Computed values

Within PBEsol on HSE06 geometries, the Pd(Si)–H(i) complex in diamond cubic silicon (charge 0, spin 1/2, about C1 symmetry, nucleus: Si with 4 Si at 2.34 to 2.36 Å, 5.97 Å from the atom with the most spin) is found to have a spin density integrated over the atom's Voronoi cell of 0.033 electrons.
Within PBEsol on HSE06 geometries, the H(i)–H(i) complex in monoclinic hafnium oxide (charge +1, spin 1/2, about C1 symmetry, nucleus: Hf with 7 O at 2.06 to 2.25 Å, 3.2 Å from the atom with the most spin) (remark: this charge is never the stable one) is found to have a spin density integrated over the atom's Voronoi cell of 0.131 electrons.
The F(C)–N(i) complex in 4H-silicon carbide (4H polytype, charge +1, spin 1/2, on the hexagonal site of C, about Cs symmetry, nucleus: Si with 1 N at 1.78 Å and 3 C at 1.86 to 1.87 Å, 1.78 Å from the atom with the most spin) was studied in HSE06 (remark: a lower, rearranged state exists), where its spin density integrated over the atom's Voronoi cell equals 0.000 electrons, its s-projected spin magnetization within the atom's PAW sphere equals -0.003 electrons, its p-orbital spin population in the atom's PAW sphere equals -0.010 electrons and its d-orbital spin population in the atom's PAW sphere equals 0.010 electrons.